H2 on Cp-precovered Ir(111) (2.5 Cp/nm²), 1.61 nm² cell / r2SCAN+rVV10//rev-vdW-DF2 (remark: the same calculation in rev-vdW-DF2 missed its lab check on clean surfaces) / adsorption energy (negative if bound) -0.11 eV
ordered AlSb0.75As0.25 [P-43m, cubic], Fe substitutional on Al, an ordered alloy, with the pure elements as reservoirs / rev-vdW-DF2 with HSE06 band edges (remark: not checked against measurements) / formation energy with Fermi level in mid gap 2.04 eV / most stable charge with Fermi level in mid gap 0.00 e
a-SiO2 surface at a coverage of 4.1 F nm⁻², etch step (*O)2SiF2 + HF(g) + HF(g) → (*O)SiF3 + *OH + HF(g) (HF breaking the Si-O back bond, with a second HF as the proton's relay; once the site has reacted with 1 HF), at the Si that starts bonded to F at 1.56, F at 1.57, O at 1.60 and O at 1.60 Å, whose 1.60 Å bond breaks, 1.45 nm² cell / RPBE//r2SCAN+rVV10 (remark: not checked against measurements; one patch of a glass that a learned potential made; one site of one small amorphous model; the surface is metastable, as it has a lower form) / co-adsorption energy of both molecules before reaction (negative if bound) 0.00 eV / reaction energy (from the separated reactants to the separated products) -0.24 eV / reaction energy (from the separated reactants to the adsorbed products, before desorption) -0.49 eV / desorption energy of the gaseous product 0.25 eV
polar orthorhombic (Pca21) Hf0.5Zr0.5O2 with Ti on 12.5% of the cation sites, (001) film at -2% biaxial strain, one quasi-random Hf14Zr14Ti4O64 cell, lowest unconstrained path found for polarization reversal in 32 formula units / r2SCAN+rVV10 (remark: not checked against measurements; the path passes a structure below both polar states) / switching barrier 22.7 meV per formula unit
HCHO(ads) → HCO(ads) + H(ads) on acetylacetonate-covered Mo(110) (2.3 ligands/nm²), 1.75 nm² cell, acac: acetylacetonate / r2SCAN+rVV10//rev-vdW-DF2 (remark: the same calculation in rev-vdW-DF2 missed its lab check on clean surfaces' barriers; the layer has a lower arrangement that the search missed; the clean surface's cell may differ in width) / energy of the transition state less that on the clean surface, both relative to the gas 0.31 eV
reaction Ti(CH3)Cp2* → Ti(CH3)(Cp)* + (Cp)* on N/Ti-terminated TiN(100) / RPBE//rev-vdW-DF2 (remark: this method puts whole depositions too far uphill) / reaction energy (each species adsorbed separately) -0.34 eV
clean amorphous HfO2 surface, surface Hf atom (bonded to 5 O, and to Cl of the adsorbate; 1.7 Å below the adsorbate-free surface's top heavy atom) beside reacted HCl (split into Cl (on Hf) and H (on O)), coverage 0.84 per nm² / r2SCAN+rVV10 (remark: one small patch, and a learned potential made the glass; other products may be lower) / shortest bond length Hf-O 2.05 Å / longest bond length Hf-O 2.22 Å / bond length Hf-Cl (to the adsorbate) 2.39 Å
clean amorphous Al2O3 surface, surface Al atom (bonded to 3 O, and to Br of the adsorbate; 0.1 Å below the adsorbate-free surface's top heavy atom) beside reacted HBr (split into Br (on Al) and H (on O)), coverage 0.90 per nm² / r2SCAN on r2SCAN+rVV10 geometries (remark: one small patch, and a learned potential made the glass; other products may be lower) / Bader charge of Al (ground state) 2.44 e / Bader charge of Al (with the core hole, counting its charge) 2.77 e
SiH3N(CH3)2* → N(CH3)2* + SiH3* on silicon-terminated tetragonal MoSi2(112) with 5.6 preadsorbed I/nm², 1.24 nm² cell / rev-vdW-DF2 (remark: this method missed its lab check on clean surfaces' barriers; the surface itself rearranges; the layer rearranges into a higher form than its reference, and a lower one may exist; the search may have missed a lower arrangement of the layer) / activation barrier from the adsorbed reactant 1.29 eV / energy of the transition state relative to the gas-phase reactant 0.90 eV / energy of the transition state less that on the clean surface, both relative to the gas 1.74 eV
TiAl [P4/mmm], Cl trapped at a vacancy of Ti, Cl next to 4 Ti and 4 Al, one Al atom moved from its own site to a site of Ti, including the vacancy's formation, Cl taken from HCl with release of H2, removed Ti referred to the pure element / PBEsol on rescaled r2SCAN geometries (remark: not checked against measurements; run without spin, though r2SCAN would give the crystal moments) / solution energy (without zero-point energy) 2.00 eV / solution energy (with zero-point energy from r2SCAN) 2.00 eV
S-doped Si (Fd-3m, 3.12 at.% substitutional S, 1.5×10²¹ cm⁻³), periodic array of neutral dopants, at the undoped r2SCAN lattice, no spin-orbit coupling / TASK on r2SCAN geometries (remark: not checked against measurements; its carriers are neither clearly free nor bound; the conduction band edge is ill-defined) / shift on doping of the lowest level into which the conduction band edge splits -0.409 eV / spectral weight of the lowest level into which the conduction band edge splits 57 % / shift on doping of the second-lowest level into which the conduction band edge splits 0.230 eV / spectral weight of the second-lowest level into which the conduction band edge splits 36 %
nearest-neighbor O_Te–O_Te pair on opposite sides of a free-standing 2H-MoTe2 monolayer / HSE06 hybrid DFT (remark: such sites, shapes and spins missed their lab check) / net spin moment (charge 0) 0.0 μB / net spin moment (charge -1) 1 μB
the reaction CH3CH(CH3)OH* → CH3CH(CH2)OH* + H* on Ru(0001) precovered with 1.9 (MeCp) per nm², 1.59 nm² cell / harmonic transition-state theory on r2SCAN+rVV10//rev-vdW-DF2 (remark: the same calculation in rev-vdW-DF2 missed its lab check on clean surfaces' barriers; any barrier to entering the layer is left out; may be too fast, as any rise to the separated fragments isn't counted) / log10 of the reaction probability per collision from the gas (300 °C, if the layer doesn't block it) -1.8
amorphous GaZnO_x (Ga/Zn = 1/5), Zn atom (with a share of the trapped electrons; neighbours O at 2.01 and 2.04 Å; H at 1.77 Å; nearest metal Ga at 2.41 Å; 1.25 Å from the defect) at an O vacancy with one H 2.3 Å away (charge -1; as H on metal; the missing O was bonded to 1 Ga and 3 Zn; the metals nearest to the vacant site are Zn at 1.3 Å, Ga at 1.5 Å, Zn at 2.0 Å, Zn at 2.4 Å and Zn at 3.5 Å) / HSE06 on r2SCAN geometries (remark: such values missed their lab check; a learned potential made the glass; metals trap two of the electrons, and in HSE06 such forms are almost never as stable as charge +1) / quadrupole coupling C_Q of ⁶⁷Zn -16.0 MHz / field-gradient asymmetry η 0.42
a-HfO2/a-InGaZnO4 stack, O atom (bonded to 1 H at 0.97 Å, 1 Zn at 2.04 Å and 2 In at 2.12 to 2.32 Å; bonded to the added H; 5.4 Å into the amorphous InGaZnO4 from the interface) at interstitial H (charge +1; 5.8 Å into the amorphous InGaZnO4 from the interface) in a stack / HSE06 ΔSCF (remark: atoms' shifts narrowly missed their lab check; one small model of the interface) / core-level O 1s binding-energy shift (relative to the mean line inside the amorphous InGaZnO4 without the defect) 2.14 eV
amorphous In-Ga oxide (In:Ga = 2:1), In atom (bonded to 6 O; 3.89 Å from the defect) at an O vacancy (charge 0; the missing O was bonded to 2 In and 1 Ga; nearest metals Ga at 1.5 Å, In at 1.9 Å, In at 2.4 Å, In at 3.2 Å and Ga at 3.3 Å) / r2SCAN meta-GGA (remark: such values missed their lab check, which had only other elements; a learned potential made the glass) / quadrupole coupling C_Q of ¹¹⁵In -352 MHz / field-gradient asymmetry η 0.56
stack of 6 MoS2 monolayers in AbA BcB CaC BcB CaC AbA order, sites lettered from the bottom, anions in capitals / DFT-LDA (remark: not checked against measurements; the LDA lacks long-range dispersion) / interlayer binding energy (per interface) 12.56 meV/Å²
BAs [F-43m], Fe on B's site at the As core of the 30° Shockley partial, Burgers vector 1/6⟨112⟩, line along ⟨110⟩, glide plane (111), core structure: glide set, with its core atoms paired along the line, one defect per 13.5 Å of line / r2SCAN meta-GGA (remark: not checked against measurements; includes the potential of a charged line, which depends on the cell) / transition level above the bulk valence band (0/-1, at the core) 0.18 eV / transition level above the bulk valence band (-1/-2, at the core) 0.61 eV
the reaction Al(CH3CH(CH2)CH3)(iPr-amd)* → Al(CH3CH(CH2)CH3)* + iPr-amd* on Al/Cu-terminated η2-CuAl(001) (axes b < c < a), iPr-amd: N,N'-diisopropylacetamidinate / rev-vdW-DF2 (remark: this method missed its lab check) / activation barrier from the adsorbed reactant 0.97 eV
gaseous BeF2, name: beryllium difluoride / G0W0@ωB97X-D3(BJ)//ωB97X-D3(BJ) (remark: not checked against measurements) / binding energy of occupied level 2 (counted from the highest, with levels of like energy grouped) 16.2 eV / binding energy of occupied level 3 (counted from the highest, with levels of like energy grouped) 17.3 eV / binding energy of occupied level 4 (counted from the highest, with levels of like energy grouped) 37.2 eV
amorphous GaZnO_x (Ga/Zn = 1/2), O atom (neighbours Zn at 1.86 Å (which has 4 O), Zn at 1.88 Å (4 O), Zn at 1.91 Å (4 O)), defect-free, quenched sample 6 / HSE06 ΔSCF on r2SCAN geometries (remark: not checked against measurements; a learned potential made the glass) / core-level O 1s binding-energy shift (relative to its element's mean in the defect-free film) -0.84 eV
O vacancy whose neighbors include 2 N in place of 2 O, near the interface of a-SiO2 on a-InGaZnO4, 3.3 Å into the amorphous InGaZnO4 from interface 1 / HSE06 hybrid DFT (remark: one site in one model; this method missed its lab check) / isotropic N-14 hyperfine coupling of the atom with the most spin (charge state +1) 28.6 MHz
β-Si3N4, pair made of a B substitutional on Si and a Mg substitutional on Si, charge -2, spin 1/2, about Cs symmetry, nucleus: N with 1 B at 1.56 Å, 1 Si at 1.74 Å and 1 Mg at 2.00 Å, with the most spin / HSE06 hybrid DFT / net p spin on the atom (in its PAW sphere) 0.517 electrons
anatase TiO2 [I41/amd], Fe on Ti's site, net spin 4 μB at charge 0 and 5 μB at charge -1 / r2SCAN meta-GGA (remark: such energies were too low in their lab check) / vertical emission energy if radiative (electron capture at charge 0) 0.43 eV / vertical photoionization energy (electron release from charge -1) 2.47 eV